Task: estimate the LAK on r2SCAN geometries result for an O atom (bonded to 1 In, 1 Ga and 1 Zn; 3.42 Å from the defect) at interstitial H (charge -1; as H on metal; nearest metals Zn at 1.7 Å, In at 1.9 Å, In at 3.4 Å, Zn at 3.5 Å and Ga at 3.5 Å) in low-density a-InGaZnO4 model with ρ = 4.75 g·cm⁻³ (remark: such values missed their lab check; a learned potential made the glass; usually not the lowest form at this charge; includes a lasting rearrangement of the glass).
Answer: ¹⁷O quadrupole coupling C_Q (eQV_zz/h) 4.33 MHz